Simulation summary

[HSE06] RhMgSi₂ (010) surface (Cmcm), 4.5 Å thin film (remark: doubtful: it includes the strain energy of another functional's geometry): specific surface energy = 1.4 J m-2
[r²SCAN] ScIn4N5 (Cm), (010) surface, 7.0 Å film: specific surface energy = 1.5 J m-2
[r2SCAN+D3(BJ)] LuYO₃ (112̄0) surface (R3c), 11.4 Å thin film: specific surface energy = 1.7 J m-2
[LDA] Ga₂Sc₄O (100) surface (I4/mmm), 4.2 Å thin film (remark: doubtful: it includes the strain energy of another functional's geometry): specific surface energy = 1.4 J m-2
[r²SCAN] AuCuRb₂Cl₆ (100) surface (I4/mmm), 3.5 Å thin film: specific surface energy = 0.2 J m-2
[r2SCAN+SOC] Pt₄Mo (110) surface (I4/mmm), 5.8 Å thin film: specific surface energy = 2.4 J m-2
[r²SCAN] wurtsalt ZnZrN2 (P3m1), (11-20) surface, 9.8 Å film: specific surface energy = 1.6 J m-2
[HSE12] Ga₂IrBa (112̄0) surface (R3̄m), 8.6 Å thin film (remark: doubtful: it includes the strain energy of another functional's geometry): specific surface energy = 1.0 J m-2
[r2SCAN+rVV10] Ga2PSb (P3m1), (11-20) surface, 6.1 Å film: specific surface energy = 0.7 J m-2
[LDA] inverse Heusler CoFe₂Si (110) surface (F4̄3m), 7.8 Å thin film (remark: doubtful: it includes the strain energy of another functional's geometry): specific surface energy = 2.9 J m-2
[SevenNet-l3i5 (machine-learned potential)] Ni₄YP₂ (001) surface (P4₂/mnm), 7.1 Å thin film: specific surface energy = 1.6 J m-2
[HSE06] AuSbS₂ (001) surface (P1̄), 11.9 Å thin film (remark: doubtful: it includes the strain energy of another functional's geometry): specific surface energy = 0.1 J m-2
[GGA-PBEsol] Ru₃Cr (100) surface (Imm2), 8.0 Å thin film: specific surface energy = 3.5 J m-2
[MACE-MPA-0 (machine-learned potential)] FeCo5 (P-62m), (10-10) surface, 14.8 Å film: specific surface energy = 2.6 J m-2
[LDA] Ti2Ni2Zn3 (R-3m), (0001) surface, 12.4 Å film (remark: doubtful: it includes the strain energy of another functional's geometry): specific surface energy = 1.5 J m-2
[optB86b-vdW] B19′ PdTi (010) surface, 13.6 Å thin film (remark: doubtful: it includes the strain energy of another functional's geometry): specific surface energy = 2.1 J m-2
[r²SCAN] Ti₆CN₂ (001) surface (P4₂/mnm), 13.7 Å thin film: specific surface energy = 2.9 J m-2
[SCAN+rVV10] SnCuZr (112̄0) surface (P6̄m2), 8.8 Å thin film (remark: doubtful: it includes the strain energy of another functional's geometry): specific surface energy = 1.7 J m-2
[PET-MAD-S 1.6 (machine-learned potential)] InZnAuBa (112̄0) surface (R3m), 6.8 Å thin film: specific surface energy = 0.7 J m-2
[r2SCAN+rVV10] PbVAsO6 (P312), (11-20) surface, 7.5 Å film: specific surface energy = 0.7 J m-2
[r²SCAN] trigonal ZrLi₂F₆ (112̄0) surface, 10.0 Å thin film: specific surface energy = 0.8 J m-2
[LDA] GaAg₂S₃ (010) surface (Cc), 12.0 Å thin film (remark: doubtful: it includes the strain energy of another functional's geometry): specific surface energy = 0.6 J m-2
[r²SCAN] Zn₃SSeTe (100) surface (Imm2), 6.1 Å thin film: specific surface energy = 0.4 J m-2
[HSE06] Nb4Ru5Zn (P4/mmm), (110) surface, 6.7 Å film (remark: doubtful: it includes the strain energy of another functional's geometry): specific surface energy = 2.3 J m-2